DFT results

When BeZnSe2 (P-4m2, tetragonal) ([001] axis strained uniaxially by +2%) is calculated with DFT (PBEsol), the average volume per atom is 20 A^3/atom.
When SnPbGe7Si (Cm) is calculated with AM05, the density of states within about 0.4 eV of the Fermi energy is 0.080 states/eV per atom.
We ran DFT-LDA on Tl2Ga2S3Te (P3m1, trigonal) and found that its elastic tensor component C44 is 8.96 GPa and its Poisson's ratio (Voigt–Reuss–Hill average) is 0.284.
When Mg5ZnTe6 (P-31m, trigonal) ([0001] axis strained uniaxially by +1%) is calculated with r2SCAN meta-GGA, the theoretical smallest valence-to-conduction band gap at the same k-point is 0.377 eV.